Computed values

Y6Hf5N9 (space group R-3m, No. 166); DFT-r2SCAN; formation energy -1.76 eV/atom
LiNi2MnO4 (space group Cmmm); r2SCAN+U; density 5.54 g/cm³; energy above competing phases 29 meV/atom
MgSi4C3N2 (space group I-4m2); r2SCAN+rVV10; density 3.21 g/cm³; energy above competing phases 73 meV/atom; cohesive energy 6.07 eV/atom
Ni4O3 (space group Pm-3m, No. 221); DFT-r2SCAN; volume 9.7 Å³/atom
KBa31Ti7PN32 (space group P1, No. 1); r2SCANh; calculated band gap 1.85 eV
CaScSe2 (space group R-3m); DFT-PBEsol; magnetic moment 0.00 μB/atom
ScTiNiSi2(0 1 2) slab (space group Pmmn, No. 59), NSP calculation; DFT-r2SCAN; work function 4.02 eV
chalcopyrite BeSiAs2 (space group I-42d); r2SCAN+rVV10; shear modulus 64 GPa; Young's modulus 154 GPa
indium(I) chloride (space group F-43m, No. 216); r2SCAN+rVV10; formation energy -0.75 eV/atom [experiment: InCl (P213): formation enthalpy = -186.3 kJ/mol (298 K)]
Li2FeW3O12 (space group P-1, No. 2); r2SCAN+U; formation energy -2.08 eV/atom
Ni9O14 (space group P-1, No. 2); r2SCANh; calculated least direct gap 1.70 eV; density 5.99 g/cm³; energy above competing phases 76 meV/atom
Rb2Pb2Ti2O7 (space group P-3m1, No. 164); G0W0 with the Bethe-Salpeter equation (from r2SCAN) (remark: estimated for the indirect exciton, with the direct one at 4.56 eV); calculated optical gap by G0W0 and the Bethe-Salpeter equation 4.29 eV
Hg(NO3)I (space group Pnma); r2SCAN+D4; shear modulus 5 GPa; Young's modulus 12 GPa
PtTe (space group P4/nmm); r2SCAN+rVV10; bulk modulus 65 GPa
Pd2AuIn (space group P4/mmm); DFT-r2SCAN; volume 16.6 Å³/atom
HfTi2Si6(1 3 1) slab (space group Cmcm, No. 63); DFT-r2SCAN; surface energy 1.70 J/m2